Computed values

silicon carbodiimide nitride (space group Aea2, no. 41), $\mathrm{Ag_{C}}$; DFT-r2SCAN; nearest-neighbor Ag-N distance (charge state +1) 1.98 Å; off-centre displacement of the Ag atom at charge +1 1.34 Å; nearest-neighbor Ag-N distance (charge state -1) 1.88 Å; off-centre displacement of the Ag atom at charge -1 0.73 Å; nearest-neighbor Ag-N distance (charge state -2) 1.98 Å; off-centre displacement of the Ag atom at charge -2 0.80 Å